Computed values

With DFT (LDA), we obtain for CuAu-ordered CuInTe2 (space group P-4m2) (remark: doubtful: it includes the strain energy of another functional's geometry) a relative energy vs. the I$\bar{4}$2d polymorph of 4.52 meV/atom. With rev-vdW-DF2, we obtain for copper aluminum selenide (CuAlSe$_{2}$) (space group R3m) (remark: doubtful: it includes the strain energy of another functional's geometry) a relative energy vs. the I$\bar{4}$2d polymorph of 87.74 meV/atom. Calculations on silver aluminum sulfide (AgAlS$_{2}$) (space group R$\bar{3}$m) with MS2 (remark: doubtful: it includes the strain energy of another functional's geometry) yield a relative energy vs. the I$\bar{4}$2d polymorph of 22.95 meV/atom. With RPA@r2SCAN, we obtain for orthorhombic S$_{2}$Si a relative energy vs. the I$\bar{4}$2d polymorph of -4.39 meV/atom. Calculations on silver aluminum selenide (AgAlSe$_{2}$) (space group P4$_{2}$/m) with DFT-PBEsol yield a relative energy vs. the I$\bar{4}$2d polymorph of 68.88 meV/atom. With DFT (r2SCAN), we obtain for copper indium selenide (CuInSe$_{2}$) (space group P3m1) a relative energy vs. the I$\bar{4}$2d polymorph of 68.01 meV/atom. With DFT (LDA), we obtain for AgGaSe2 (space group P-4m2) (remark: doubtful: it includes the strain energy of another functional's geometry) a relative energy vs. the I$\bar{4}$2d polymorph of 32.54 meV/atom. Calculations on beryllium zinc sulfide (BeZnS$_{2}$) (space group Pmc2$_{1}$) with DFT (LDA) (remark: doubtful: it includes the strain energy of another functional's geometry) yield a relative energy vs. the I$\bar{4}$2d polymorph of 13.01 meV/atom.